DFT results

Calculations on the gas-phase dissociation (SiH2O)3 → H5O3Si3 (SMILES O1[SiH]O[SiH2]O[SiH2]1) + H (parent molecule: cyclotrisiloxane) with CCSD(T)//ωB97X-D3(BJ) (remark: not checked against measurements) yield a bond dissociation energy (BDE) at 0 K of 4.05 eV.
Calculations on the Ir/o-ZrO2/Ir stack in short circuit ((001)-oriented Pca2_1 film, (111)-oriented metal) (single-domain film of 8 cation layers, sharp interfaces, fcc Ir electrodes strained to the film lattice, P relative to cubic fluorite) with HSE06 band edges on the r²SCAN+rVV10 line-up (remark: this method missed its lab check; the electrode is strained by up to 6.2%) yield a Schottky barrier for electrons Φ_Bn (P away from the contact) of 3.02 eV, an electron barrier height for polarization directed toward the interface of 2.71 eV, a φ_Bp at the interface where P points from the electrode into the film of 2.54 eV and a p-type SBH (polarization into the interface) of 2.85 eV.
Calculations on the reaction O-H* + Ru(tmm)(CO)3 → O-Ru(CO)3(tmm·H)* (Ru(tmm)(CO)3 = tricarbonyl(trimethylenemethane)ruthenium) at a full inhibitor layer of (dimethylamino)trimethylsilane (bound by SiMe3(NMe2) + H* → SiC3H9* + C2H7N; 3.9 per nm²) on amorphous Ta2O5 surface with an OH density of 4.7 nm⁻² (simulation cell cross-section 1.27 nm²) with r²SCAN+rVV10 (remark: not checked against measurements; a structure isn't fully relaxed; from a constrained structure, not a true saddle; one patch of a glass that a learned potential made; the slab has a lower form) yield an apparent barrier (transition state vs. separated reactants) of 5.66 eV, a reaction barrier from the adsorbed state of 6.20 eV and a ΔE_TS = E_TS(with inhibitor) − E_TS(without inhibitor), best site on each surface of 5.41 eV.
With LAK on r²SCAN geometries, we obtain for Bi-doped 3C-SiC (F-43m) with 6.25% of the C sites substituted (3.0×10²¹ cm⁻³) (periodic charge-neutral doping, pristine r2SCAN lattice constants, SOC not included) (remark: not checked against measurements) a Fermi level relative to the conduction band minimum in the rigid-band model of the undoped host with the same number of electrons of 0.940 eV and a DOS at the Fermi level in the rigid-band approximation (undoped host, same electron density) of 5.6e+21 per eV per cm³.
With r²SCAN+rVV10, we obtain for the reaction O-H* + AlMe2Cl → O-AlMeCl* + CH4 (first ligand exchange) on hydroxylated m-HfO2(001) with 7.6 bridging OH groups per nm² (periodic surface cell, 1.06 nm²) (remark: this method missed its lab check on barriers) an energy barrier measured from the adsorbed state of 0.42 eV, an apparent activation energy (TS relative to the separated reactants) of -1.86 eV and a barrier for the back reaction of the adsorbed products of 2.32 eV.
With r²SCAN+rVV10, we obtain for ordinary Zn–O bond in the vicinity of the interface of amorphous Al2O3 on amorphous InGa3Zn2O8 (0.5 Å into the amorphous InGa3Zn2O8 from interface 2, total charge 0, reaction: Zn-O + H2 → Zn-H + H-O) (remark: one path at one site in one model; the H2 is bound to the site; not checked against measurements) an energy of the transition state relative to the final state of 0.15 eV.
Calculations on a substrate-free film of 6 cation layers cut parallel to (10-10) from a wurtzite-type GaN crystal (P63mc) (bare surfaces) with r²SCAN+rVV10 (remark: not checked against measurements; the k-mesh can miss a band edge) yield an ionization energy averaged over both surfaces of 5.92 eV, an EA (average of both surfaces) of 3.95 eV and a computed electronic band gap (counting any surface states) of 1.97 eV.
With r²SCAN+rVV10, we obtain for bis(ethylcyclopentadienyl)ruthenium adsorbed on a full inhibitor layer of hexafluoroacetylacetone (enol) (bound by Hhfac + NH2* → C5HO2F6* + NH3; 1.7 per nm²) on amorphous Si3N4 with 4.3 NH2 and 4.3 NH per nm² (1.16 nm² cell) (remark: one patch of a glass that a learned potential made; the slab has a lower form) a shortest H–F distance between the molecule and an inhibitor (H in the molecule, F in the inhibitor) of 2.38 Å, a precursor Ru height above the top non-hydrogen atom of the undisturbed layer of 1.1 Å and a net charge of the adsorbed molecule by Bader charge analysis of 0.05 e.
With r²SCAN, we obtain for one P atom captured by the Sc monovacancy in Al3Sc (scandium trialuminide) (space group Pm-3m, #221) (P coordination: 8 Al + 1 Sc) a shortest phosphorus-aluminum distance of 2.38 Å, a shortest phosphorus-scandium distance of 3.01 Å and a distance from P to the nearest ideal Sc lattice site (vacant) of 1.04 Å.
Calculations on tetragonal (P42/nmc) ZrO2:Gd with Gd at a cation-site fraction of 6.25% and compensating V_O at an O-site fraction of 1.56% (film constrained in plane to the (111) net of the polar phase, biaxially strained by -2%, own lowest-energy orientation, alloy modeled by one Zr30Gd2O63 SQS) with HSE06 on r²SCAN+rVV10 geometries (remark: not checked against measurements; 4f levels left out) yield a computed electronic band gap (counting any defect levels) of 5.68 eV.
Calculations on an Mg atom dissolved interstitially in amorphous Ru50Ta50 (seeded in the largest open-volume sites and relaxed, site-averaged) with r²SCAN (remark: this method missed its lab check; a learned potential made the glass; other atoms move most in some hops; single hops understate the barrier to diffusion) yield a lowest barrier for a single hop of 1.66 eV.
Calculations on Au (gold) (space group Fm-3m, #225) ([100] tensile deformation with full transverse and shear relaxation) with r²SCAN (remark: past the first instability in r2SCAN) yield an effective elastic modulus of the slowest sound wave at tensile strain ε = 10% of -4.2 GPa, an effective elastic modulus of the slowest sound wave at tensile strain ε = 17.5% of -16.2 GPa and an effective elastic modulus of the slowest sound wave at tensile strain ε = 27.5% of -25.9 GPa.